{"compound": "ZrTiS6", "space_group": "Pm", "method": "PBE+D3(BJ)", "theoretical electronic band gap [eV]": 0.56}
{"compound": "rhombohedral LaCuO3(11-20) slab", "system": "slab thickness = 11.0 Å", "method": "r2SCAN", "theoretical electronic band gap [eV]": 0.00}
{"compound": "ordered Sn0.5Si0.5O2(100) slab", "space_group": "P-421m, #113", "system": "slab thickness = 8.9 Å", "method": "PBEsol", "theoretical electronic band gap [eV]": 1.99}
{"compound": "Cs2SnBrClI4", "space_group": "I4mm, #107", "method": "r2SCAN", "theoretical electronic band gap [eV]": 0.76}
{"compound": "Sn2TeS2Se", "space_group": "Cm, #8", "method": "LDA", "theoretical electronic band gap [eV]": 0.00}
{"compound": "Ni2AsBi(11-20) slab", "space_group": "P-6m2, #187", "system": "slab thickness = 7.6 Å", "method": "PBE+rVV10L", "theoretical electronic band gap [eV]": 0.00}
{"compound": "ordered Si0.5Ge0.25Sn0.25(11-20) slab", "space_group": "R3m, #160", "system": "H-passivated thin film, t = 4.1 Å", "method": "HSE06", "theoretical electronic band gap [eV]": 2.78}
{"compound": "Ta4InTe4Se4(001) slab", "space_group": "F-43m, #216", "system": "slab thickness = 5.5 Å", "method": "r2SCAN", "theoretical electronic band gap [eV]": 0.00}